Task: estimate the GGA-PBEsol result for Zr$_4$SiC (Imma, no. 74) (under biaxial strain of +0.8% in the (001) plane).
Answer: density of states within about 0.4 eV of the Fermi level 0.647 states/eV per atom, energy relative to the unstrained cell 0.845 meV/atom and mean in-plane stress, positive in tension 0.918 GPa

Task: estimate the GGA-PBE result for bcc W ((001)-plane biaxial strain: +2%, cell clamped out of plane).
Answer: density of states within about 0.2 eV of the Fermi level 0.447 states/eV per atom, mean Fermi velocity 7.718 10⁵ m/s and mean in-plane stress, positive in tension 12.89 GPa